DFT results

With DFT-r2SCAN, we obtain for a Ga atom (neighbours O at 1.86, 1.88, 1.99 and 2.02 Å; nearest metal Ga at 2.67 Å; 5.07 Å from the defect) with the most spin in its sphere at an O vacancy (charge +1; the missing O was bonded to 3 Ga; nearest metals Ga at 1.9 Å, Ga at 2.2 Å, Ga at 3.1 Å, Ga at 3.1 Å and Ga at 3.2 Å) in Ga2O3 (amorphous) (remark: not checked against measurements; a learned potential made the glass; this method's Ga and In couplings were 30 to 70% too small in two measured radicals; the isotropic part lacks core polarization; this form is never the stable one in HSE06) an isotropic ⁶⁹Ga hyperfine coupling of 987 MHz, a principal ⁶⁹Ga hyperfine value (smallest in size) of 940 MHz, a principal ⁶⁹Ga hyperfine value (middle in size) of 943 MHz and a principal ⁶⁹Ga hyperfine value (largest in size) of 1079 MHz.
Calculations on a Ga atom (neighbours O at 1.87, 1.87 and 1.89 Å; nearest metal In at 2.95 Å; 1.66 Å from the defect) with the most spin in its sphere at an O vacancy holding one H (charge 0; as H on metal; the missing O was bonded to 1 In and 2 Ga; nearest metals Ga at 1.7 Å, In at 1.9 Å, Ga at 2.3 Å, Ga at 3.3 Å and In at 3.4 Å) in amorphous indium gallium oxide with an atomic In:Ga ratio of 1:5 with DFT-r2SCAN (remark: not checked against measurements; a learned potential made the glass; this method's Ga and In couplings were 30 to 70% too small in two measured radicals; the isotropic part lacks core polarization; this form is never the stable one in HSE06) yield an isotropic ⁶⁹Ga hyperfine coupling of 2956 MHz, a principal ⁶⁹Ga hyperfine value (smallest in size) of 2886 MHz, a principal ⁶⁹Ga hyperfine value (middle in size) of 2889 MHz and a principal ⁶⁹Ga hyperfine value (largest in size) of 3093 MHz.